At the r²SCAN level, C$_{4}$H$_{3}$BrN$_{2}$O (P2$_{1}$/c) shows a r²SCAN bandgap excluding SOC of 2.57 eV.